compound & system & theory & remark & result \\
\hline
clean Si(100)-p(2×2) surface with asymmetric dimers & surface Si atom (bonded to H and 3 Si, and to Al of the adsorbate; 0.4 Å below the adsorbate-free surface's top heavy atom) beside intact adsorbed AlHMe2, areal coverage of 0.85 per square nanometer & PBEsol ΔSCF on r2SCAN+rVV10 geometries & its lab check passed, but had no case like this; at best metastable, as a reacted form is lower & core-level Si 2p3/2 binding energy (from the vacuum level of the adsorbate-free surface, calibrated to one measured line) 105.15 eV; core-level Si 2p3/2 binding-energy shift (relative to the substrate's own line) 0.81 eV \\
amorphous SiO2 with 4.1 OH groups/nm² & Si atom (in C3H9Si; bonded to 3 C, and to O of the surface) of the adsorbed product of the step O-H* + SiMe3Cl → O-SiMe3* + HCl, areal coverage of 0.69 per square nanometer & r2SCAN ΔSCF on r2SCAN+rVV10 geometries & its lab check passed, but had no case like this; one small patch, and a learned potential made the glass; the surface is metastable, as it has a lower form; the product may have lower forms & core-level Si 2p3/2 binding energy (from the vacuum level of the adsorbate-free surface, calibrated to one measured line) 106.60 eV; core-level Si 2p3/2 binding-energy shift (relative to the substrate's own line) -2.26 eV; initial-state part of the Si 2p3/2 shift (relative to the substrate's own line) -2.09 eV; final-state (screening) part of the Si 2p3/2 shift (relative to the substrate's own line) -0.17 eV \\
bare (010) surface of NiSi (space group Pnma, b < a and b < c) & surface Si atom (bonded to H, 4 Ni and Si; 0.1 Å above the adsorbate-free surface's top heavy atom; one of 2 alike) beside reacted AsH3 (split into AsH (on Ni and Si) and 2 × H (on Si)), areal coverage of 0.89 per square nanometer & RPBE ΔSCF on r2SCAN+rVV10 geometries & its lab check passed, but had no case like this; the thin slab distorts; the surface is metastable, as it has a lower form; other products may be lower & core-level Si 2p3/2 binding energy (from the Fermi level, calibrated to one measured line) 99.23 eV; core-level Si 2p3/2 binding-energy shift (relative to the substrate's own line) -0.44 eV \\
clean Si-Co-Si trilayer-terminated CoSi2(111) & Si atom (bonded to 2 H and 2 I) of intact adsorbed SiH2I2, areal coverage of 0.91 per square nanometer & RPBE ΔSCF on r2SCAN+rVV10 geometries & its lab check passed, but had no case like this; at best metastable, as a reacted form is lower & core-level Si 2p3/2 binding energy (from the Fermi level, calibrated to one measured line) 100.95 eV; core-level Si 2p3/2 binding-energy shift (relative to the substrate's own line) 1.45 eV \\